Q: What does PBE give for ZrCoH3 (Cmcm) (+1.5% biaxial strain in the (001) plane)?
A: The D(E) averaged from about 0.2 eV below to about 0.2 eV above E_F is 0.386 states/eV per atom, the spin polarisation in the vicinity of the Fermi level is 5.46 %, the maximum local spin moment is 0.628 μB, the E(ε) − E(0) is 2.581 meV/atom and the ⟨σ_∥⟩ (tension positive) is 3.630 GPa.